Simulation summary

Calculations on aluminum nitride ((0001)-plane biaxial strain: +0.75%) with DFT-PBE yield an energy relative to the unstrained cell of 1.497 meV/atom and a mean in-plane stress, positive in tension of 3.272 GPa.
With SevenNet-l3i5 (machine-learned potential), we obtain for TiSn3S8 (R-3m, no. 166) (+2% uniaxial deformation along [1-100]) an energy relative to the unstrained cell of 1.473 meV/atom and a uniaxial stress, positive in tension of 0.997 GPa.